{"formula": "YScPtAu", "sg": "P4mm", "xc": "r²SCAN", "resistivity–mean free path product along the worst axis [×10⁻¹⁶ Ω m²]": 10.2}
{"formula": "Sr2Pd3AuBi4", "sg": "P-4m2", "xc": "r2SCAN+rVV10", "resistivity–mean free path product along the worst axis [×10⁻¹⁶ Ω m²]": 31.4}
{"formula": "Au2SbAs", "sg": "R-3m", "xc": "r²SCAN", "resistivity–mean free path product along the worst axis [×10⁻¹⁶ Ω m²]": 10.8}
{"formula": "Hf2Zr3Fe2", "sg": "C2/m", "xc": "r²SCAN", "resistivity–mean free path product along the worst axis [×10⁻¹⁶ Ω m²]": 27.9}
{"formula": "LaCu2InGe", "sg": "P4/nmm", "xc": "r²SCAN", "resistivity–mean free path product along the worst axis [×10⁻¹⁶ Ω m²]": 20.3}
{"formula": "Mg2NiAu", "sg": "P4/mmm", "xc": "r²SCAN", "resistivity–mean free path product along the worst axis [×10⁻¹⁶ Ω m²]": 11.8}
{"formula": "ScHf2InN", "sg": "P4/mmm", "xc": "r²SCAN", "resistivity–mean free path product along the worst axis [×10⁻¹⁶ Ω m²]": 15.5}
{"formula": "PdCu4Ag", "sg": "Cmmm", "xc": "r²SCAN", "resistivity–mean free path product along the worst axis [×10⁻¹⁶ Ω m²]": 10.4}